First-principles data

Calculations on the (100) facet of yttrium palladium arsenide YPdAs2 (P4/nmm) (12.0 Å film) with r2SCAN meta-GGA yield a workfunction of 4.12 eV.
Calculations on the (11-20) facet of yttrium tin carbide Y2SnC (P63/mmc) (5.4 Å film) with EV93 yield a workfunction of 2.43 eV.
Calculations on the (010) surface of Ta3Mo (P21/m) (6.9 Å film) with BEEF-vdW yield a workfunction of 4.91 eV.
With GGA-PBEsol, we obtain for the (11-20) facet of Pd2NiAu intermetallic (R-3m) (8.3 Å film) a workfunction of 4.94 eV.